Simulation summary

P21/c-phase ZrO2 with 6.25% of the cation sites taken by Gd and 3.12% of the anion sites taken by F (zero stress, one Zr30Gd2O62F2 special quasirandom structure (SQS)) was studied in HSE06 on r2SCAN+rVV10 geometries (remark: not checked against measurements; 4f levels left out), where its calculated VBM–CBM gap (counting any defect levels) equals 5.3 eV.